First-principles data

(110)-oriented La<sub>3</sub>Ru<sub>8</sub>B<sub>6</sub> surface (Fmmm, no. 69)
functional: r²SCAN
specific surface energy: 2.0 J/m²

(111)-oriented Ta<sub>4</sub>GaSi surface (P4/mcc, no. 124)
functional: r²SCAN
specific surface energy: 2.7 J/m²

(20-21)-oriented LuPdIn surface (P-62m, no. 189)
functional: r²SCAN
specific surface energy: 1.2 J/m²

(021)-oriented Ba<sub>24</sub>CuSn<sub>7</sub>O<sub>40</sub> surface (I-4, no. 82)
functional: r²SCAN
specific surface energy: 0.6 J/m²

(10-10)-oriented Mg<sub>2</sub>BiN surface (P6<sub>3</sub>/mmc, no. 194)
functional: r²SCAN
specific surface energy: 0.8 J/m²

CePd5As (R-3), (0001) surface
functional: r²SCAN
specific surface energy: 1.3 J/m²

(10-10)-oriented Gd<sub>3</sub>Pd<sub>2</sub>Tl<sub>3</sub> surface (P-62m, no. 189)
functional: r²SCAN
specific surface energy: 1.0 J/m²

MgP2 (P41212), (111) surface
functional: r²SCAN
specific surface energy: 0.7 J/m²

(105)-oriented Th<sub>3</sub>Si<sub>2</sub>S surface (Immm, no. 71)
functional: r²SCAN
specific surface energy: 1.1 J/m²

(100)-oriented Rh2O3(II)-type In<sub>2</sub>O<sub>3</sub> surface
functional: r²SCAN
specific surface energy: 1.3 J/m²

(0001)-oriented Hf<sub>5</sub>Sn<sub>2</sub>C<sub>3</sub> surface (R-3m, no. 166)
functional: r²SCAN
specific surface energy: 1.9 J/m²

(105)-oriented LaPtGe surface (I4<sub>1</sub>md, no. 109)
functional: r²SCAN
specific surface energy: 1.2 J/m²

(010)-oriented AgHgGaS<sub>3</sub> surface (Cm, no. 8)
functional: r²SCAN
specific surface energy: 0.3 J/m²

(0001)-oriented Cu<sub>10</sub>Sn<sub>3</sub> surface (P6<sub>3</sub>/m, no. 176)
functional: r²SCAN
specific surface energy: 1.2 J/m²

Bi4As3S (Pm), (20-1) surface
functional: r2SCAN+rVV10
specific surface energy: 0.5 J/m²

YAlC (Cmcm), (061) surface
functional: r2SCAN+D4
specific surface energy: 1.5 J/m²

(121)-oriented La<sub>3</sub>Mg<sub>4</sub>Rh<sub>4</sub> surface (Immm, no. 71)
functional: r²SCAN
specific surface energy: 0.9 J/m²

CeIr3B2 (P6/mmm), (20-21) surface
functional: r²SCAN
specific surface energy: 1.9 J/m²

(105)-oriented Sc<sub>3</sub>CO<sub>2</sub> surface (Immm, no. 71)
functional: r²SCAN
specific surface energy: 1.4 J/m²

(111)-oriented Mo<sub>3</sub>Sb<sub>7</sub> surface (Im-3m, no. 229)
functional: r²SCAN
specific surface energy: 0.9 J/m²

AuIn32As7P24 (Cmm2), (100) surface
functional: r2SCAN+rVV10
specific surface energy: 0.8 J/m²

ThGeTe (I4/mmm), (001) surface
functional: r²SCAN
specific surface energy: 0.2 J/m²

(111)-oriented TiTa<sub>2</sub>N surface (P4/nmm, no. 129)
functional: r²SCAN
specific surface energy: 2.3 J/m²

(133)-oriented FeAs<sub>3</sub>O<sub>9</sub> surface (Cc, no. 9)
functional: r2SCAN+U
remark: perhaps lowered by a distortion
specific surface energy: 0.9 J/m²

(131)-oriented Zr<sub>5</sub>N<sub>6</sub> surface (C2/m, no. 12)
functional: LDA
specific surface energy: 1.5 J/m²

(001)-oriented BaSm<sub>2</sub>Te<sub>4</sub> surface (Pnma, no. 62)
functional: r2SCAN+rVV10
specific surface energy: 0.6 J/m²

Pt5ZnAs (P4/mmm), (001) surface
functional: r²SCAN
specific surface energy: 1.2 J/m²

(10-13)-oriented ZnMoN<sub>2</sub> surface (P6<sub>3</sub>mc, no. 186)
functional: r²SCAN
specific surface energy: 2.2 J/m²

(01-1)-oriented Sc<sub>7</sub>Al<sub>8</sub>TiF<sub>48</sub> surface (R-3, no. 148)
functional: r²SCAN
specific surface energy: 0.8 J/m²

(20-23)-oriented CrAs surface (P6<sub>3</sub>/mmc, no. 194)
functional: r²SCAN
specific surface energy: 1.3 J/m²

(01-12)-oriented Pt<sub>3</sub>Be<sub>2</sub> surface (P-3m1, no. 164)
functional: r²SCAN
specific surface energy: 2.2 J/m²

Ti2GeC MAX phase (P63/mmc), (20-21) surface
functional: r²SCAN
specific surface energy: 2.0 J/m²